FePt₃ [P6₃/mmc] by HSE06 → density of states within about 0.4 eV of the Fermi energy 0.366 states/eV per atom, largest single-site spin moment (m_max) 3.813 μ_B [measured: FePt3 (phase not stated): ordered moment = 3.3 μB (for Fe)]
PaP2 [P4/nmm] by TPSS → density of states within about 0.4 eV of the Fermi energy 0.687 states/eV per atom
LaTa₂N₄ [Cmcm], Hf dopant on a La site, 1 out of 6 by BEEF-vdW → density of states within about 0.4 eV of the Fermi energy 0.188 states/eV per atom
SrYZn₂Ga₂ [P3̄m1] by PBEsol → density of states within about 0.4 eV of the Fermi energy 0.383 states/eV per atom
Cs₄O₅At [I4] by LDA → density of states within about 0.4 eV of the Fermi energy 0.293 states/eV per atom
Ru2Ag3Cu3 [C2/m] by vdW-DF2 → density of states within about 0.4 eV of the Fermi energy 0.748 states/eV per atom
Sn₃Ge₂Si [Pmm2], P dopant on a Si site (site 1 of 2), 1 out of 4 by HSE06 → density of states within about 0.4 eV of the Fermi energy 0.087 states/eV per atom
MgLa₄Zn [P4/mmm] by r2SCAN+SOC → density of states within about 0.4 eV of the Fermi energy 1.151 states/eV per atom
Heusler NbRu₂Al by BEEF-vdW → density of states within about 0.4 eV of the Fermi energy 0.121 states/eV per atom
AgCu₂ [I4/mmm], neutral Ag-on-Cu antisite, supercell of 27 atoms by PBEsol → density of states within about 0.4 eV of the Fermi energy 0.285 states/eV per atom
TiNb4Ge3 [I4/mcm] by r2SCAN → density of states within about 0.4 eV of the Fermi energy 0.600 states/eV per atom
NbMoHfTiO₈ [P2] by PBEsol → density of states within about 0.4 eV of the Fermi energy 0.357 states/eV per atom, near-EF spin polarization 54.99 %, largest single-site spin moment (m_max) 1.831 μ_B, mixing energy relative to NbMoTi₂O₈ and NbMoHf₂O₈ in the C222 structure 3.266 meV atom⁻¹